Computed values

Formula & Space group & Method & Result & observed \\
\hline
Sr2PH & R-3m & HSE06 hybrid DFT & calculated E$_g$ (direct) 2.12 eV; calculated E$_g$^SOC 2.00 eV & - \\
chalcopyrite MgGeAs$_2$ & - & HSE06 hybrid DFT & calculated E$_g$ (direct) 1.51 eV & - \\
alpha-Fe$_2$O$_3$ & No. 167 & r2SCAN meta-GGA & calculated E$_g$ (direct) 1.54 eV & smallest direct gap 2.58 eV (corundum, photoelectrochemical spectral response) \\
double perovskite NbScBa$_2$O$_6$ & No. 225 & HSE06 hybrid DFT & calculated E$_g$ (direct) 4.24 eV & - \\
InZnAgTe$_3$ & No. 8 & HSE06+D3 & calculated E$_g$ (direct) 1.14 eV; calculated E$_g$^SOC 0.98 eV; density 6.06 g/cm3; energy above the lowest-energy combination of other phases 14 meV/atom & - \\
CdMg$_2$S$_3$ & No. 36 & HSE06 hybrid DFT & calculated E$_g$ (direct) 3.69 eV; calculated E$_g$^SOC 3.67 eV & - \\
Cr2SiO8 & P-3 & HSE06 hybrid DFT & calculated E$_g$ (direct) 3.61 eV & - \\
MgZnSn2O6 & R3 & HSE06 hybrid DFT & calculated E$_g$ (direct) 3.74 eV; calculated E$_g$^SOC 3.59 eV & - \\